DFT results

formula & symmetry & method & result \\
\hline
NaBaB₉O₁₅ & R3c & r2SCAN shifted to the HSE06 gap & threshold energy for direct absorption of 1 per micrometer 7.96 eV; calculated energy difference ΔE (absorption onset minus band gap) 0.65 eV; threshold energy for direct absorption of 10 per micrometer 8.72 eV; linear absorption coefficient (direct transitions, 589 nm) 0.00 per μm; maximum theoretical PV efficiency for a 0.5-micrometer-thick absorber (direct absorption only) 0.0 % \\
TiAg₄Zn₅ & P4/mmm & DFT-r2SCAN & average net Bader charge per Ti atom 1.04 e; average net Bader charge per Ag atom -0.27 e; average net Bader charge per Zn atom 0.01 e \\
Cs₂Ba₂NpO₆ & C2/m & DFT-r2SCAN & Np–O nearest-neighbor distance 2.08 Å; Ba–O nearest-neighbor distance 2.65 Å; Cs–O nearest-neighbor distance 3.02 Å \\
KCuThSe₂S & Cmcm & r2SCAN + spin-orbit coupling & energy separation of the spin-split valence bands 0.00 meV; linear-in-k valence-band spin-splitting parameter 0.00 eV Å; conduction-band spin splitting Δc 0.00 meV; conduction-band spin-splitting constant α 0.00 eV Å \\
Sc₆GeTe₂Se₃ & C2/m & DFT-r2SCAN & ΔHf -1.53 eV/atom \\
GeAsP & P1 & r2SCAN+rVV10 shifted to the HSE06 gap & calculated energy difference ΔE (absorption onset minus band gap) 0.47 eV; threshold energy for direct absorption of 10 per micrometer 1.62 eV; linear absorption coefficient (direct transitions, 589 nm) 20 per μm; maximum theoretical PV efficiency for a 0.5-micrometer-thick absorber (direct absorption only) 15.3 % \\
SrHfBr₆ & C2/m & r2SCAN + spin-orbit coupling & energy separation of the spin-split valence bands 0.00 meV; linear-in-k valence-band spin-splitting parameter 0.00 eV Å; conduction-band spin splitting Δc 0.00 meV; conduction-band spin-splitting constant α 0.00 eV Å \\
C₁₀H₈Br₄CdN₂ & P2₁/c & r2SCAN+rVV10 & energy separation between the two highest valence bands 0.00 eV \\